DFT results

When Al2Ga2N3P in Cm is calculated with LDA, the enthalpy of mixing ΔH_mix from the Cm end members Ga4N3P and Al4N3P is -29.57 meV per atom.